First-principles data

Ti4N in #221 / r²SCAN / permittivity at 633 nm (ε1): 1.6 / permittivity at 633 nm (ε2): 19